Task: estimate the HSE06 hybrid DFT result for a (010) film of In5P2Sb3 (about 9 Å thick (on the ordered crystal's own axes)).
Answer: theoretical bandgap 0.00 eV

Task: estimate the HISS result for the (110) Ti₂TaNb₈ surface (C2/m, No. 12) (8.6 Å film).
Answer: theoretical bandgap 0.00 eV